DFT results

amorphous In-Ga-Zn oxide (In:Ga:Zn = 2:1:1), O atom (neighbours Ga at 1.86 Å (which has 4 O), Zn at 2.04 Å (5 O), In at 2.18 Å (6 O), In at 2.46 Å (6 O)), defect-free, quenched sample 7 / r²SCAN (remark: not checked against measurements; a learned potential made the glass) / initial-state O 1s core-level binding energy shift relative to the O average in the defect-free film: -0.37 eV
dimerized Si(100)-(2×1), θ(H) = 1 ML, one H on every dimer atom, reaction Si-H* + SiPh(OMe)3 → Si-SiPh(OMe)2* + MeOH (ligand exchange on a hydrogen-ended surface), A = 1.18 nm² per surface cell / RPBE//r2SCAN+rVV10 (remark: not checked against measurements) / activation energy from the adsorbed state: 2.22 eV / energy of the transition state above the separated reactants: 2.61 eV / reverse reaction barrier relative to the adsorbed product state: 1.32 eV / overall activation energy, largest rise from any state to a later one, with desorption included: 2.61 eV
hydroxylated α-cristobalite SiO$_{2}$(101) with 4.9 single silanols per nm², reaction O-Hf(OMe)3* + H2O → O-Hf(OH)(OMe)2* + MeOH (co-reactant's ligand exchange; following O-H* + Hf(OMe)4 → O-Hf(OMe)3* + MeOH; the grafted Hf is bonded to one O and one OH of the surface), A = 1.63 nm² per surface cell / RPBE//r2SCAN+rVV10 (remark: r2SCAN+rVV10 missed its lab check on barriers) / activation energy from the adsorbed state: 0.39 eV / energy of the transition state above the separated reactants: 0.03 eV / reverse reaction barrier relative to the adsorbed product state: 0.24 eV / overall activation energy, largest rise from any state to a later one, with desorption included: 0.39 eV
cyclo[CCCHCHCHCH]* → CCHCHCHCHC* on Ir(111) / harmonic transition-state theory on r2SCAN+rVV10//rev-vdW-DF2 (remark: the same calculation in rev-vdW-DF2 missed its lab check on barriers) / log10(k$_{1}$/s⁻¹), forward step, T = 200 °C: 2.9 / log10(k$_{1}$/s⁻¹), forward step, T = 300 °C: 4.7 / log10(k$_{1}$/s⁻¹), forward step, T = 400 °C: 6.1 / log10 k$_{r}$ (s⁻¹) for the reverse reaction at 300 °C: -1.9
CoSi$_{2}$ in Fm-3m, fluorite-type structure, in uniaxial strain normal to (111), lateral lattice held / r²SCAN / dilatation at 1.2% applied strain in tension: 1.2 % / dilatation at 3% applied strain in tension: 3.0 % / dilatation at 6% applied strain in tension: 6.0 % / dilatation at 9% applied strain in tension: 9.0 % / dilatation at 10.5% applied strain in tension: 10.5 % / dilatation at 11.2% applied strain in tension: 11.3 %
amorphous InGaZnO$_{4}$ quenched at 270 K/ps, In atom (bonded to 5 O; 3.99 Å from the defect) at an O vacancy (charge 0; the missing O was bonded to 2 In and 1 Zn; nearest metals Zn at 1.7 Å, In at 1.8 Å, In at 2.3 Å, Ga at 3.2 Å and Ga at 3.2 Å) / HSE06 on r2SCAN geometries (remark: such values missed their lab check, which had only other elements; a learned potential made the glass) / ¹¹⁵In NQCC (C_Q): 215 MHz
gas-phase reaction Mn(CF3)(CO)5 → Mn(CO)5 + CF3 / a collision-limit estimate on CCSD(T)//PBE0-D3(BJ) (remark: not checked against measurements; a large T1 diagnostic) / upper limit of log10 k∞ (k∞ in s⁻¹) at 200 °C: -9.7 / upper limit of log10 k∞ (k∞ in s⁻¹) at 300 °C: -4.8 / upper limit of log10 k∞ (k∞ in s⁻¹) at 400 °C: -1.4
CuAl in C2/m, 0.2 at.% excess Al, monoclinic angle β = 125° / PBEsol + transition-state theory with r2SCAN vibrations (remark: the same calculation in r2SCAN missed its lab check on diffusion in compounds; leaves out a mechanism that could be faster; a lower path may exist) / local Arrhenius slope −k$_{B}$ ∂ln D/∂(1/T) at 300 °C for net-transport, non-tracer D of Cu along c: 1.40 eV / log₁₀(D$_{c}$ / cm² s⁻¹) for net Cu transport at 100 °C (non-tracer): -22.0 / log₁₀(D$_{c}$ / cm² s⁻¹) for net Cu transport at 300 °C (non-tracer): -15.3 / log₁₀(D$_{c}$ / cm² s⁻¹) for net Cu transport at 400 °C (non-tracer): -13.5
hydroxylated alpha-phase Al$_{2}$O$_{3}$ (0001) with 15.3 × 10¹⁴ bridging OH groups per cm², C atom (in C8H10O2Ru; bonded to 2 H, C and Ru; one of 2 alike) of the adsorbed product of the step Ru(dmbd)(CO)3 → Ru(dmbd)(CO)2* + CO (dmbd = 2,3-dimethylbutadiene), adsorbed at an areal density of 0.73/nm² / PBEsol ΔSCF on r2SCAN+rVV10 geometries (remark: its lab check passed, but had no case like this; the product may have lower forms) / C 1s core-electron binding energy (CEBE) from the adsorbate-free substrate's vacuum level on a scale anchored to one measured line: 288.54 eV
reaction Mo(CH2CHCH2)Cp(CO)2* → Mo(CH2CHCH2)(CO)2* + (Cp)* on Mo(110) precovered with 11.4 H per nm², in-plane cell area 1.75 nm² / r2SCAN+rVV10//rev-vdW-DF2 (remark: the same calculation in rev-vdW-DF2 missed its lab check on clean surfaces' barriers; an adsorbed state may be short-lived; a lower path may have been missed; only an estimate, as no saddle converged; DFT didn't follow the whole path) / activation barrier relative to the adsorbed reactant: 3.74 eV
product complex of the gas-phase silylation Ni(CH2CHCH2)Cp + SiH4 → Ni(CH2CHCH2)(SiH3) + CpH, singlet spin state / ωB97X-D3(BJ) / S$_{rel}$ (298 K, 1 bar, separated reactants as zero): -145.4 J/(mol K) / r(C-Si) for the shorter additional inter-reactant bond: 2.60 angstrom / Mayer bond order of the shorter additional C-Si bond between the two reactants: 0.30 / d(C–Si) of the longer extra bond linking the two reactants: 2.78 angstrom / Mayer BO (C-Si, longer additional reactant–reactant bond): 0.21 / Hirshfeld charge of the first reactant fragment: 0.06 e
native cobalt oxide, modelled as wurtzite CoO(0001) with 5.7 bridging OH/nm², reaction C6H6N* + H2O → aniline + OH* at a full inhibitor layer of aniline (bound by aniline + OH* → C6H6N* + H2O; 3.6 per nm²), A = 1.40 nm² per cell / r2SCAN+rVV10 (remark: this method missed its lab check on layers' densities and losses) / saddle-point energy relative to the isolated reactants: -0.61 eV / reaction energy to the adsorbed products, relative to the separated reactants: -0.63 eV / overall energy change of reaction from isolated reactants to isolated products: 0.29 eV / reaction energy including product desorption, relative to the separated reactants, with the surface annealed: -0.10 eV / ΔE$_{des}$ (gaseous product): 0.91 eV
AlMe2Cl adsorbed on Si0.5Ge0.5(100)-(2×1), with one Cl on each dimer atom, coverage 0.82 per nm², reacted: split into AlCH3Cl2 (with Cl from the surface, on Cl) and CH3 (on Si), 1 Al-C bond opened / HSE06-D3//r2SCAN+rVV10 (remark: not checked against measurements; one random arrangement of the alloy; counts from the monomer, though the vapour can be largely dimers; other products may be lower) / energy change on reactive adsorption of the gas-phase molecule (negative if exothermic): -1.53 eV
h-BN in P6$_{3}$/mmc, complex formed by a vacancy on the B sublattice and a H interstitial defect, at the measured lattice, charge -1, spin 1/2, about C2v symmetry, nucleus: N with 2 B at 1.39 to 1.41 Å, with the most spin, mean of 2 alike / r2SCAN on HSE06 geometries (remark: in a test radical the isotropic part was over 25% off the all-electron value) / ¹⁴N Fermi contact hyperfine constant: 85.4 MHz / b(¹⁴N) in A∥ = a + 2b: 22.0 MHz
aqueous conversion of [Ge(OH)2(H2O)] (trigonal pyramidal, singlet) to [Ge(OH)2(H2O)2] (seesaw, singlet), stoichiometry completed with H₂O(l) / r2SCAN-D4/SMD//B3LYP-D4 with no outer waters (remark: not checked against measurements) / standard Gibbs free energy change at 25 °C: 15.8 kJ/mol
the gas-phase reaction Rh(MeCp)(C4H6) → Rh(C4H6) + MeCp, C4H6: butadiene / PBE0-D3(BJ) / shortest Rh-C distance to the leaving ligand in the reactant: 2.186 angstrom / longest Rh-C bond length to the leaving ligand in the reactant: 2.255 angstrom / sum of Wiberg-Mayer bond orders to the leaving ligand: 1.18 / q$_{Bader}$(leaving ligand) in the reactant: -0.22 e / electronic bond dissociation energy without fragment relaxation: 476 kJ/mol
adatom-bearing Ru(0001), reaction Ru(CO)4* + CO(g) → Ru(CO)5* at the added Ru atom (originally bonded to 3 Ru), surface area of 1.57 nm² per cell / RPBE//r2SCAN+rVV10 (remark: not checked against measurements; a state may be metastable; its electronic state is in doubt) / reaction energy for uptake of the ligand: -0.35 eV
Ag at the coincidence interface of Ru(0001) with β-Si$_{3}$N$_{4}$(0001), areal solute density 1/1.58 nm⁻², commensurate 25:3 surface cells, θ = 30°, ε(Si$_{3}$N$_{4}$) = 2.6%, 2.6% / r²SCAN (remark: not checked against measurements; an idealized interface, with no sites tried inside the Si3N4; may not be fully relaxed; includes a transfer of charge that parted faces wouldn't have) / surface segregation energy, substitutional solute in bulk Ru to the Si$_{3}$N$_{4}$ fracture surface, negative if bound: -1.34 eV
a single Ru adatom on W(211) / transition-state theory on RPBE with PBEsol's prefactor (remark: the same calculation in r2SCAN+rVV10 missed its lab check on barriers) / adatom hop rate per path along the second-easiest diffusion direction at 25 °C: 4.3e-16 s⁻¹ / adatom hop rate per path along the second-easiest diffusion direction at 100 °C: 1.5e-10 s⁻¹ / adatom hop rate per path along the second-easiest diffusion direction at 250 °C: 0.00031 s⁻¹ / adatom hop rate per path along the second-easiest diffusion direction at 400 °C: 0.99 s⁻¹
4H-SiC in P6$_{3}$mc, complex formed by substitutional Be on the Si site and an O interstitial defect, 4H, q = -2, Cs symmetry / r²SCAN / length of the defect's O-C bond: 1.424 angstrom / length of the defect's Be-O bond: 1.529 angstrom / net integrated spin magnetization: 0 μB
amorphous Si$_{2}$N$_{2}$O (1.7 NH$_{2}$/nm², 3.4 OH/nm², 3.4 NH/nm²), reaction O-H* + RuO4 → O-RuO3(OH)*, A = 1.18 nm² per cell / HSE06-D3(BJ)//r2SCAN+rVV10 (remark: r2SCAN+rVV10 missed its lab check on barriers; an electron probably moves on adsorption; its edge-sharing tetrahedra may be unusually reactive; its electronic state is in doubt; one patch of a glass that a learned potential made; the slab has a lower form) / activation barrier from the adsorbed state: 1.37 eV
single In atom on Se-deficient freestanding monolayer 1T-HfSe$_{2}$, one Se atom removed from the top surface / HSE06+rVV10 on r2SCAN+rVV10 geometries (remark: not checked against measurements; assumes that the spin changes freely) / through-sheet diffusion barrier from above, starting at the landing site: 3.00 eV / E$_{a}$ for penetration of the sheet from below, from the landing site: 2.61 eV
gas-phase electron-impact dissociative ionization e + YFCl$_{2}$ → YCl$_{2}$⁺ + F + 2e / B2GP-PLYP-D3(BJ)//ωB97X-D3(BJ) (remark: not checked against measurements) / thermochemical threshold E$_{th}$(0 K): 13.33 eV
bare RuO$_{2}$(110) with adsorbed AlMe2Cl, coverage 0.85 per nm², reacted: split into AlCH3Cl (on O and Ru) and CH3 (on O), 1 Al-C bond opened / r2SCAN+rVV10 (remark: this method missed its lab check; the slab's magnetism is unchecked; the slab's magnetism is probably much exaggerated; counts from the monomer, though the vapour can be largely dimers; other products may be lower) / energy change on reactive adsorption of the gas-phase molecule (negative if exothermic): -4.22 eV
dissociation of gaseous VCl$_{3}$(NCO) into VCl$_{3}$ and NCO / r2SCAN-D4//ωB97X-D3(BJ) (remark: not checked against measurements) / bond dissociation energy (BDE) at 0 K: 3.54 eV
peroxide center from intrinsic hole trapping (q = +2) in amorphous indium-gallium-zinc oxide with a metal atom ratio of 4:2:3, on atoms within a few Å of an O site at the VBM, initially bonded to Zn (1.93 Å), Zn (2.02 Å) and In (2.06 Å) / HSE (remark: a learned potential made the glass; not checked against measurements, and a related check on crystals missed; one site in one model) / (+2/0) defect level below the bottom of the conduction band: 1.43 eV / (+2/0) defect level above the top of the valence band: 0.81 eV
monoclinic HfO$_{2}$ in P2$_{1}$/c, substitutional Y on the Hf site, charge +1, spin 1, about C1 symmetry, nucleus: O with 2 Hf at 2.04 to 2.25 Å and 1 Y at 2.27 Å, 2.81 Å from the atom with the most spin / HSE (remark: a lower, rearranged state exists) / ¹⁷O A$_{iso}$: -31.3 MHz / anisotropic ¹⁷O hyperfine coupling constant b (A∥ = a + 2b): -37.3 MHz / C$_{Q}$(¹⁷O): -8.35 MHz / EFG asymmetry parameter η: 0.09 / spin-up minus spin-down electron count in the atom's Voronoi cell: 0.520 electrons / s-projected spin magnetization within the atom's PAW sphere: 0.011 electrons
beta-Si$_{3}$N$_{4}$, O interstitial defect, charge -1, spin 1/2, about Cs symmetry, nucleus: N with 3 Si at 1.74 to 1.75 Å, 2.5 Å from the atom with the most spin / HSE (remark: this charge is never the stable one) / nitrogen-14 hyperfine interaction tensor eigenvalue closest to zero: 2.50 MHz / principal component of A(¹⁴N) with the second-largest magnitude: 2.52 MHz / A(¹⁴N) principal value (largest in magnitude): 13.6 MHz / core-polarization contribution to the ¹⁴N isotropic hyperfine coupling constant: -3.46 MHz
polar orthorhombic (Pca21) ZrO2 with Gd on 6.25% of the cation sites and compensating vacancies on 1.56% of the O sites, (111) film at +2% biaxial strain, one quasi-random Zr30Gd2O63 cell, uniform polarization reversal through the tetragonal structure / r²SCAN (remark: not checked against measurements; the tetragonal structure is distorted) / polarization reversal barrier: 15.6 meV per formula unit / energy offset of the reversed-polarization state from the starting state, without dopant migration: 7.6 meV per formula unit / half the switched polarization along c: 39.5 μC cm⁻²
gas-phase dissociative electron attachment e⁻ + ZnMePh → ZnPh + CH3⁻ / r2SCAN-D4//ωB97X-D3(BJ) (remark: not checked against measurements) / thermochemical threshold E$_{th}$(0 K): 3.06 eV
Mg$_{2}$Cu in Fddd, axes labelled so that c > b > a / HSE (remark: not checked against measurements) / Sharvin conductance per unit area through the (111) plane: 0.568 ×10¹⁵ S/m² / average Sharvin conductance per unit area over all plane orientations: 0.536 ×10¹⁵ S/m²
gas-phase dissociation GeEtCl2⁻ → GeCl2 + C2H5⁻ / ωB97M-V//ωB97X-D3(BJ) (remark: not checked against measurements) / energy change on dissociation at 0 K: 4.23 eV